Compound & Space group & Case & Theory & Result \\
\hline
Na$_{3}$AsS$_{4}$ & Pmn2$_{1}$ & using the Ag$_{3}$AsS$_{4}$ cell parameters & DFT-r2SCAN & mean nearest-neighbour (NN) spacing 2.389 Å; mean Na-site bond distance (CN = 4) 2.804 Å \\
Pd$_{3}$TeS$_{3}$Se$_{2}$ & P3m1 & using the Pt$_{3}$TeS$_{3}$Se$_{2}$ cell parameters & r²SCAN+D3(BJ) & mean nearest-neighbour (NN) spacing 2.481 Å; mean Pd-site bond distance (CN = 6) 2.497 Å \\
Al$_{2}$Ga$_{2}$N$_{3}$As & P3m1 & +3% equibiaxial strain in (0001), other strain components zero & DFT-r2SCAN & mean nearest-neighbour (NN) spacing 2.015 Å; minimum first-shell coordination distance d$_{min}$ of As 2.316 Å; maximum distance from As to its first-shell neighbors 2.521 Å \\
Ni$_{8}$CrV & P4/m & +2.4% equibiaxial strain in (001), other strain components zero & DFT-r2SCAN & mean nearest-neighbour (NN) spacing 2.480 Å; minimum first-shell coordination distance d$_{min}$ of Cr 2.471 Å; maximum distance from Cr to its first-shell neighbors 2.538 Å \\
CuGa2AsSe2 & I-4m2 & on the lattice of CuGa2AsTe2 & DFT-r2SCAN & mean nearest-neighbour (NN) spacing 2.548 Å; mean Se-site bond distance (CN = 4) 2.560 Å \\
AgLaCoAl2 & P4/mmm & on the lattice of MgLaCoAl2 & DFT-r2SCAN & mean nearest-neighbour (NN) spacing 2.495 Å; mean Ag-site bond distance (CN = 2) 2.380 Å \\
YGaAl2N4 & P-42m & on the lattice of InGaAl2N4 & DFT-PBEsol & mean nearest-neighbour (NN) spacing 1.940 Å; mean Y-site bond distance (CN = 4) 2.145 Å \\
HfGa$_{2}$MgO$_{6}$ & R3 & +2.4% strain along [11-20], no Poisson relaxation & DFT-r2SCAN & mean nearest-neighbour (NN) spacing 1.958 Å; minimum first-shell coordination distance d$_{min}$ of Hf 2.035 Å; maximum distance from Hf to its first-shell neighbors 2.165 Å \\
CrNbN & P4/nmm & shear strain of +4.5% between the [100] and [001] directions & DFT-r2SCAN & mean nearest-neighbour (NN) spacing 2.072 Å; minimum first-shell coordination distance d$_{min}$ of Cr 2.036 Å; maximum distance from Cr to its first-shell neighbors 2.036 Å \\
Sc$_{3}$P$_{2}$Se & Immm & using the Sc$_{3}$As$_{2}$Se cell parameters & DFT-r2SCAN & mean nearest-neighbour (NN) spacing 2.674 Å; mean P-site bond distance (CN = 6) 2.701 Å \\
ordered Cd$_{0.25}$Hg$_{0.5}$Zn$_{0.25}$Te$_{0.25}$S$_{0.75}$ & Amm2 & shear strain of +6.75% between the [010] and [001] directions & DFT-r2SCAN & mean nearest-neighbour (NN) spacing 2.485 Å; minimum first-shell coordination distance d$_{min}$ of S 2.323 Å; maximum distance from S to its first-shell neighbors 2.617 Å \\
ordered Hf$_{0.5}$Zr$_{0.5}$O$_{2}$ & Pmmn & shear strain of +1.5% between the [010] and [100] directions & DFT-PBEsol & mean nearest-neighbour (NN) spacing 2.067 Å; minimum first-shell coordination distance d$_{min}$ of Hf 2.064 Å; maximum distance from Hf to its first-shell neighbors 2.065 Å \\
SnSTe & P63mc & +2% uniaxial strain along [1-100], other dimensions held & r²SCAN+D3(BJ) & mean nearest-neighbour (NN) spacing 2.735 Å; minimum first-shell coordination distance d$_{min}$ of Te 2.891 Å; maximum distance from Te to its first-shell neighbors 2.892 Å \\
hexagonal Pd2Ge & P-62m & +3.6% shear strain between [0001] and [11-20] & DFT-r2SCAN & mean nearest-neighbour (NN) spacing 2.525 Å; minimum first-shell coordination distance d$_{min}$ of Pd 2.465 Å; maximum distance from Pd to its first-shell neighbors 2.955 Å \\
ordered BiSeI$_{0.5}$Br$_{0.5}$ & Pm & +2.4% strain along [001], no Poisson relaxation & HSE06+D3 & mean nearest-neighbour (NN) spacing 2.895 Å; minimum first-shell coordination distance d$_{min}$ of I 3.228 Å; maximum distance from I to its first-shell neighbors 3.363 Å \\
IrO$_{2}$ & P4$_{2}$/mnm & shear strain of +2.25% between the [100] and [001] directions & DFT-r2SCAN & mean nearest-neighbour (NN) spacing 1.959 Å; minimum first-shell coordination distance d$_{min}$ of O 1.959 Å; maximum distance from O to its first-shell neighbors 1.999 Å \\
FeLiF$_{4}$ & Cmmm & +1.6% strain along [100], no Poisson relaxation & DFT-HSE06 & mean nearest-neighbour (NN) spacing 1.945 Å; minimum first-shell coordination distance d$_{min}$ of Fe 1.884 Å; maximum distance from Fe to its first-shell neighbors 1.984 Å \\
Sc$_{4}$SbTe$_{4}$ & C2/m & -3% strain along [001], no Poisson relaxation & DFT-r2SCAN & mean nearest-neighbour (NN) spacing 2.890 Å; minimum first-shell coordination distance d$_{min}$ of Te 2.872 Å; maximum distance from Te to its first-shell neighbors 2.949 Å \\
AgNiZn2 & P4/mmm & on the lattice of RhNiZn2 & DFT-r2SCAN & mean nearest-neighbour (NN) spacing 2.534 Å; mean Ag-site bond distance (CN = 8) 2.534 Å \\
PbSn$_{2}$SiO$_{8}$ & Cmm2 & using the Sn$_{2}$GeSiO$_{8}$ cell parameters & DFT-r2SCAN & mean nearest-neighbour (NN) spacing 1.848 Å; mean Pb-site bond distance (CN = 6) 2.067 Å \\
Pb$_{3}$GeSSe$_{3}$ & Cm & using the Pb$_{3}$SnSSe$_{3}$ cell parameters & DFT-HSE06 & mean nearest-neighbour (NN) spacing 2.797 Å; mean Ge-site bond distance (CN = 6) 2.978 Å \\
HgN6 & C2 & on the lattice of ZnN6 & DFT-HSE06 & mean nearest-neighbour (NN) spacing 1.301 Å; mean Hg-site bond distance (CN = 4) 2.218 Å \\
Pt$_{4}$RuTa & F-43m & using the TaRuNi$_{4}$ cell parameters & DFT-PBEsol & mean nearest-neighbour (NN) spacing 2.451 Å; mean Pt-site bond distance (CN = 6) 2.323 Å \\
ordered PtI$_{0.5}$Br$_{1.5}$ & P1 & -3% equibiaxial strain in (001), other strain components zero & DFT-r2SCAN & mean nearest-neighbour (NN) spacing 2.468 Å; minimum first-shell coordination distance d$_{min}$ of I 2.565 Å; maximum distance from I to its first-shell neighbors 2.614 Å \\